Computed values

formula, space group, functional, volume [Å³ per atom]
Rb2LiSb, P63/mmc, HSE06+D3, 34.5
W9N, Amm2, DFT-r2SCAN, 14.8